compound & symmetry & case & theory & remark & result \\
\hline
AgHgAsS3 & Cc & +0.8% biaxial strain in the (010) plane & DFT-r2SCAN & - & longest distance from S to its first shell of neighbours 2.957 Å; strain normal to the (010) plane -0.606 % \\
monoclinic NbWS$_4$ & Cm & (100) biaxial strain, ε = -1.2% & PBE+D3(BJ) & - & longest distance from S to its first shell of neighbours 2.453 Å; strain normal to the (100) plane 0.333 % \\
monoclinic ordered SnS$_{1.25}$Se$_{0.75}$ & Cm & (100) biaxial strain, ε = -3% & DFT-PBEsol & - & longest distance from S to its first shell of neighbours 2.608 Å; strain normal to the (100) plane 2.524 % \\
orthorhombic In$_2$GaS$_3$ & Immm & (001) biaxial strain, ε = -0.75% & DFT-PBE & - & longest distance from S to its first shell of neighbours 2.840 Å; strain normal to the (001) plane 0.647 % \\
monoclinic Fe$_2$GeS$_2$Se & Pc & -0.8% uniaxial deformation along [001] & DFT-PBEsol & - & longest distance from S to its first shell of neighbours 2.372 Å; mean transverse strain 0.126 % \\
lautite (CuAsS) & Pnma & (001) biaxial strain, ε = +0.75% & DFT-PBEsol & - & longest distance from S to its first shell of neighbours 2.285 Å; strain normal to the (001) plane -0.906 % \\
monoclinic FePS$_3$ & C2/m & (001) biaxial strain, ε = -2.4% & rev-vdW-DF2 & not the ground state & longest distance from S to its first shell of neighbours 2.049 Å; strain normal to the (001) plane 1.153 % \\
wittichenite (Cu$_3$BiS$_3$) & - & (100) biaxial strain, ε = -2.4% & DFT-PBE & - & longest distance from S to its first shell of neighbours 2.618 Å; strain normal to the (100) plane 2.350 % \\
monoclinic Pb$_4$S$_2$SeTe & Pm & (100) biaxial strain, ε = +1.5% & rev-vdW-DF2 & doubtful & longest distance from S to its first shell of neighbours 3.240 Å \\
orthorhombic Mo$_3$VS$_8$ & Imm2 & +1.5% uniaxial deformation along [001] & PBE+D3(BJ) & - & longest distance from S to its first shell of neighbours 2.411 Å; mean transverse strain -0.259 % \\
V2SeS & Pmmn & +1.6% biaxial strain in the (010) plane & DFT-PBEsol & - & longest distance from S to its first shell of neighbours 2.322 Å; strain normal to the (010) plane -1.129 % \\
monoclinic BiSbSTe$_2$ & Cm & (100) biaxial strain, ε = -1.6% & PBE+D3(BJ) & - & longest distance from S to its first shell of neighbours 3.059 Å; strain normal to the (100) plane 1.787 % \\
monoclinic ordered PdSe$_{1.5}$S$_{0.5}$ & P2$_1$ & -1% uniaxial deformation along [010] & rev-vdW-DF2 & - & longest distance from S to its first shell of neighbours 2.381 Å; mean transverse strain 0.707 % \\
monoclinic NiCuSe$_2$S$_2$ & P2/m & +1% uniaxial deformation along [001] & DFT-PBEsol & - & longest distance from S to its first shell of neighbours 2.490 Å; mean transverse strain -0.422 % \\
monoclinic ZnC$_2$S$_4$ & P2$_1$/c & -1% uniaxial deformation along [001] & r2SCAN+D3(BJ) & - & longest distance from S to its first shell of neighbours 1.686 Å; mean transverse strain 0.233 % \\
monoclinic HfPtS$_2$Te$_2$ & Pm & (001) biaxial strain, ε = +2% & rev-vdW-DF2 & - & longest distance from S to its first shell of neighbours 2.626 Å; strain normal to the (001) plane -2.091 % \\
orthorhombic AgAuS & Fddd & (001) biaxial strain, ε = -2.4% & DFT-PBEsol & - & longest distance from S to its first shell of neighbours 2.313 Å; strain normal to the (001) plane 4.590 % \\
Sr2SeSO2 & Cc & +1% biaxial strain in the (001) plane & DFT-PBEsol & - & longest distance from S to its first shell of neighbours 1.712 Å; strain normal to the (001) plane -0.860 % \\
orthorhombic InSbS$_4$ & Cmmm & pressurized to 4 GPa & DFT-PBEsol & - & longest distance from S to its first shell of neighbours 2.610 Å; change in volume -5.475 % \\
demicheleite-(Cl) (BiSCl) & Pnma & +2% uniaxial deformation along [010] & PBE+D3(BJ) & - & longest distance from S to its first shell of neighbours 2.728 Å; mean transverse strain -0.767 % \\
KMoS2 & P-1 & -1% uniaxial strain along [100] & DFT-PBEsol & - & longest distance from S to its first shell of neighbours 2.604 Å; mean transverse strain 0.234 % \\
monoclinic InGaS$_3$ & Cm & (010) biaxial strain, ε = -0.75% & DFT (LDA) & - & longest distance from S to its first shell of neighbours 2.669 Å; strain normal to the (010) plane 0.475 % \\
monoclinic ordered GeS$_{0.25}$Se$_{0.75}$ & Pm & +0.5% uniaxial deformation along [010] & rev-vdW-DF2 & - & longest distance from S to its first shell of neighbours 2.511 Å; mean transverse strain -0.186 % \\
orthorhombic VW$_2$NbS$_8$ & Pmm2 & (010) biaxial strain, ε = -0.8% & PBE+D3(BJ) & - & longest distance from S to its first shell of neighbours 2.432 Å; strain normal to the (010) plane 0.198 % \\
monoclinic KCrAs$_2$S$_7$ & C2 & (001) biaxial strain, ε = +0.8% & DFT-PBEsol & - & longest distance from S to its first shell of neighbours 2.391 Å; strain normal to the (001) plane -0.502 % \\
orthorhombic ordered W$_{0.5}$Mo$_{0.5}$S$_2$ & Pmma & pressurized to 4 GPa & PBE+D3(BJ) & - & longest distance from S to its first shell of neighbours 2.394 Å; change in volume -5.794 % \\
monoclinic WSSe & Cm & +1.5% uniaxial deformation along [010] & PBE+D3(BJ) & - & longest distance from S to its first shell of neighbours 2.423 Å; mean transverse strain -0.307 % \\
TaVS5 & Pm & at 5 GPa & DFT-PBEsol & - & longest distance from S to its first shell of neighbours 2.370 Å; change in volume -10.12 % \\
monoclinic NbS$_2$Cl$_2$ & C2/m & -2.4% uniaxial deformation along [100] & r2SCAN+D3(BJ) & - & longest distance from S to its first shell of neighbours 2.000 Å; mean transverse strain 0.510 % \\
orthorhombic Re1 S8 W3 & Pmm2 & - & PBE+D3(BJ) & - & longest distance from S to its first shell of neighbours 2.437 Å \\
SnGe3S2Se2 & Imm2 & at 1 GPa & DFT-PBE & - & longest distance from S to its first shell of neighbours 2.568 Å; change in volume -5.282 % \\
PbSnSTe & Pmmn & +2.4% uniaxial strain along [001] & DFT-PBE & doubtful & longest distance from S to its first shell of neighbours 3.125 Å \\